First-principles data

1. Al2Pt4TiY (#187): PBEsol+DMFT largest lasting moment of a d shell in the paramagnet 0.196 μB, largest instantaneous moment of a d shell 1.589 μB, mass enhancement of the quasiparticles 1.077
2. MgCO3 (P321), +2% uniaxial strain along [0001], other dimensions held: mBJ theoretical band gap 7.28 eV
3. Ba2SiO4 (Fddd): LDA formation energy -3.33 eV per atom; vs lab value: Ba2SiO4 (Pnma): formation enthalpy -544.8 kcal/mol
4. In4AlN5 (R3m): PBEsol formation energy -0.21 eV per atom
5. BaPdSi2 (R-3m): PBEsol resistivity times mean free path, ρλ (mean over directions) 19.05 10⁻¹⁶ Ω m², resistivity times mean free path, ρλ (in the basal plane) 15.26 10⁻¹⁶ Ω m², resistivity times mean free path, ρλ (along c) 37.91 10⁻¹⁶ Ω m², Poisson's ratio (Hill average) 0.333, longitudinal speed of sound in a polycrystal 4.543 km/s, transverse speed of sound in a polycrystal 2.272 km/s
6. HfRb2F4Cl2 (#12): SevenNet-0 (machine-learned potential) (remark: without LO-TO splitting) highest zone-center phonon 552 cm⁻¹
7. ordered Ga0.75Al0.25P0.5Sb0.5 (#35), +1.5% axial strain in the [001] direction: r2SCAN (remark: without LO-TO splitting) highest zone-center phonon 386 cm⁻¹
8. Sc4Te3 (#166): vdW-DF2 lowest optical phonon at the zone centre (negative if imaginary) 57.43 cm⁻¹
9. Mg4AsSe2Cl (#139): r2SCAN+rVV10 volume 20.5 Å³ per atom
10. AlNiCrTi (#216), +2.4% axial strain in the [001] direction: r2SCAN (remark: without LO-TO splitting) highest zone-center phonon 321 cm⁻¹
11. Sn2Co (#140): r2SCAN resistivity times mean free path, ρλ (along c) 19.86 10⁻¹⁶ Ω m²
12. TaFeF6 (#225): PBEsol (remark: without LO-TO splitting) highest zone-center phonon 581 cm⁻¹
13. YCaAsS (#160): LDA theoretical band gap 0.00 eV
14. ordered ZnS0.6Se0.2Te0.2 (#160), under biaxial strain of -1.5% in the (10-10) plane: HSE06 theoretical band gap 1.18 eV
15. Pt3Cd2 (C2/m): PET-MAD-S 1.6 (machine-learned potential) volume 16.8 Å³ per atom
16. Nowotny–Juza CdLiP: PET-OMAD-S (machine-learned potential) shear modulus (Hill average) 36.43 GPa, Young's modulus (Hill average) 90.67 GPa, elastic constant C11 101.8 GPa, elastic constant C12 37.77 GPa, elastic constant C44 39.70 GPa, Poisson's ratio (Hill average) 0.244